First-principles data

Crystal, Theory, Remark, Energy of the sextet relative to the quartet [kJ/mol]
gaseous FeCl, ωB97M-V//PBE0-D3(BJ), spin-contaminated; a ground state's spin is unsure, 13.2